Simulation summary

r²SCAN predicts that WPt14Cu (P4/mmm, no. 123) has a volume of 15.1 A^3/atom.